We ran transition-state theory on r²SCAN+rVV10 on the reaction MoO2Cl2 → MoO2Cl* + Cl* at a full inhibitor layer of aniline (bound by aniline → C6H6N* + H*; 1.7 per nm²), less one molecule per cell, on amorphous HfO2 with no terminating surface groups (lateral cell area 1.19 nm², under 10 Pa of gas) (remark: not checked against measurements; an upper limit; one patch of a glass that a learned potential made; the reference layer relaxed to a lower form; with estimated vibrations) and found that its base-10 logarithm of the per-site net rate in s⁻¹ at 250 °C, assuming no competing reactions is 4.2, its base-10 logarithm of the per-site net rate in s⁻¹ at 400 °C, assuming no competing reactions is 4.2 and its base-10 logarithm of the per-site net rate in s⁻¹ at 550 °C, assuming no competing reactions is 3.8.
When the reaction Ru(PhEt)(Et-chd) → Ru(PhEt)* + Et-chd (Ru(PhEt)(Et-chd) = (1-ethyl-1,4-cyclohexadiene)(ethylbenzene)ruthenium) at a full inhibitor layer of bis(dimethylamino)dimethylsilane (bound by SiMe2(NMe2)2 + H* → SiC4H12N* + C2H7N; 0.7 per nm²) on methylated amorphous SiO2 with 2.8 Si-CH3/nm² and 1.4 OH/nm² (model of SiOCH) (lateral cell area 1.45 nm², under 10 Pa of gas) is calculated with transition-state theory on r²SCAN+rVV10 (remark: not checked against measurements; a spectator ligand has slipped on or left its metal; no saddle was found; one patch of a glass that a learned potential made; the products lie above the transition state; the slab may have a lower form; with estimated vibrations), the base-10 logarithm of the per-site net rate in s⁻¹ at 150 °C, assuming no competing reactions is -35.1, the base-10 logarithm of the per-site net rate in s⁻¹ at 250 °C, assuming no competing reactions is -27.6 and the base-10 logarithm of the per-site net rate in s⁻¹ at 350 °C, assuming no competing reactions is -22.5.
We ran transition-state theory on optB88-vdW//r²SCAN+rVV10 on the reaction [C5H7N2]* + Ru(tmm)(CO)3 → [C5H7N2]Ru(tmm)(CO)2* + CO (Ru(tmm)(CO)3 = tricarbonyl(trimethylenemethane)ruthenium) at a full inhibitor layer of 1,3-dimethylimidazol-2-ylidene (bound by IMe → C5H7N2* + ½ H2; 3.4 per nm²) on clean copper (111) surface (lateral cell area 1.48 nm², under 10 Pa of gas) (remark: not checked against measurements; from a constrained structure, not a true saddle; the final products' energy is unknown; with estimated vibrations) and found that its base-10 logarithm of the per-site net rate in s⁻¹ at 150 °C, assuming no competing reactions is -43.4, its base-10 logarithm of the per-site net rate in s⁻¹ at 250 °C, assuming no competing reactions is -35.4 and its base-10 logarithm of the per-site net rate in s⁻¹ at 350 °C, assuming no competing reactions is -29.8.
We ran transition-state theory on rev-vdW-DF2//r²SCAN+rVV10 on the reaction Hf(NMe2)4 → Hf(NMe2)3* + NMe2* (Hf(NMe2)4 = tetrakis(dimethylamido)hafnium) at a full inhibitor layer of diethyl disulfide (bound by Et2S2 → 2 C2H5S*; 2.5 per nm²), less one molecule per cell, on clean ruthenium (0001) surface (lateral cell area 1.57 nm², under 10 Pa of gas) (remark: not checked against measurements; the product can fall back, so it assumes a further step that takes 1 s; with estimated vibrations) and found that its base-10 logarithm of the per-site net rate in s⁻¹ at 150 °C, assuming no competing reactions is -10.1, its base-10 logarithm of the per-site net rate in s⁻¹ at 250 °C, assuming no competing reactions is -12.0 and its base-10 logarithm of the per-site net rate in s⁻¹ at 350 °C, assuming no competing reactions is -13.2.
We ran transition-state theory on optB88-vdW//r²SCAN+rVV10 on the reaction Ru(EtCp)2 → C14H17Ru* + H* (by C-H scission, on the surface's metal atoms; Ru(EtCp)2 = bis(ethylcyclopentadienyl)ruthenium) at a full inhibitor layer of benzaldehyde (bound by benzaldehyde → benzaldehyde*; 2.2 per nm²) on bare TiN(100) (1.78 nm² cell, gas at 10 Pa) (remark: not checked against measurements; assumes that the H is carried off; from a constrained structure, not a true saddle; other bonds change too; with estimated vibrations) and found that its base-10 logarithm of the per-site net rate in s⁻¹ at 150 °C, assuming no competing reactions is -8.9, its base-10 logarithm of the per-site net rate in s⁻¹ at 250 °C, assuming no competing reactions is -7.4 and its base-10 logarithm of the per-site net rate in s⁻¹ at 350 °C, assuming no competing reactions is -6.4.
We ran transition-state theory on rev-vdW-DF2//r²SCAN+rVV10 on the reaction AlCl3 → AlCl2* + Cl* at a full inhibitor layer of aniline (bound by aniline → C6H6N* + ½ H2; 2.7 per nm²) on bare W(110) (1.48 nm² cell, gas at 10 Pa) (remark: not checked against measurements; the inhibitors move aside, over an unknown barrier; the product can fall back, so it assumes a further step that takes 1 s; with estimated vibrations) and found that its base-10 logarithm of the per-site net rate in s⁻¹ at 150 °C, assuming no competing reactions is -7.0, its base-10 logarithm of the per-site net rate in s⁻¹ at 250 °C, assuming no competing reactions is -5.7 and its base-10 logarithm of the per-site net rate in s⁻¹ at 350 °C, assuming no competing reactions is -5.3.